Calculated properties

B3LYP-D4/C-PCM with no outer waters run on [Co(H₂PO₄)₃(H₂O)₃]- in aqueous media, octahedral, quartet, ligand bound by 3 phosphoryl O, protonated at phosphoryl O ×6; ligand, in any protonation state: phosphate finished: shortest bond length from Co to the ligand's phosphoryl O = 2.053 Å, longest bond length from Co to the ligand's phosphoryl O = 2.159 Å, shortest bond length from Co to water = 2.145 Å, longest bond length from Co to water = 2.152 Å